First-principles data

formula & space group & theory & result \\
\hline
La$_2$Ga$_3$Al$_5$ & P-4m2, #115 & DFT-r2SCAN & nearest-neighbour bond length d(Ga–Al) 2.53 Å; Ga–Ga nearest-neighbor distance 2.61 Å; Al–Al nearest-neighbor distance 2.64 Å; nearest-neighbour bond length d(La–Al) 3.31 Å \\
BaCa$_3$Pt & Pmn2$_1$, #31 & r²SCAN+rVV10 & nearest-neighbour bond length d(Ca–Pt) 2.76 Å; nearest-neighbour bond length d(Ba–Pt) 3.01 Å \\
Ir$_2$Ga$_5$ & C2/c, #15 & DFT-r2SCAN & nearest-neighbour bond length d(Ir–Ga) 2.46 Å \\
K$_2$PuF$_7$ & C2/c, #15 & r²SCAN+U & nearest-neighbour bond length d(Pu–F) 2.13 Å; nearest-neighbour bond length d(K–F) 2.65 Å \\
NdNi2Sb2 & P4/nmm & DFT-r2SCAN & nearest-neighbour bond length d(Ni–Sb) 2.50 Å; nearest-neighbour bond length d(Nd–Ni) 3.26 Å \\
Ru$_2$ZnSi & Fm-3m, #225 & DFT-r2SCAN & nearest-neighbour bond length d(Ru–Si) 2.55 Å; nearest-neighbour bond length d(Ru–Zn) 2.55 Å \\
ThRhGa & P-62m, #189 & DFT-r2SCAN & nearest-neighbour bond length d(Rh–Ga) 2.65 Å; nearest-neighbour bond length d(Th–Rh) 2.98 Å \\
FrGdCdSe3 & Cmcm & r²SCAN+rVV10 & nearest-neighbour bond length d(Cd–Se) 2.60 Å; nearest-neighbour bond length d(Gd–Se) 2.92 Å; nearest-neighbour bond length d(Fr–Se) 3.67 Å \\
Ta$_4$Cr$_2$C$_3$As$_3$ & C2/c, #15 & DFT-r2SCAN & nearest-neighbour bond length d(Ta–C) 2.17 Å; nearest-neighbour bond length d(Cr–C) 2.18 Å; nearest-neighbour bond length d(Cr–As) 2.51 Å \\
Ba2GaN & Pnma & r²SCAN+rVV10 & nearest-neighbour bond length d(Ga–N) 1.89 Å; nearest-neighbour bond length d(Ba–N) 2.75 Å \\
Ce7BBr12 & R-3 & r²SCAN+U & nearest-neighbour bond length d(Ce–B) 2.70 Å; nearest-neighbour bond length d(Ce–Br) 3.01 Å \\
La$_2$Nb$_2$O$_5$Se$_2$ & I4/mmm, #139 & DFT-r2SCAN & nearest-neighbour bond length d(Nb–O) 1.89 Å; nearest-neighbour bond length d(La–O) 2.58 Å; nearest-neighbour bond length d(Nb–Se) 2.86 Å \\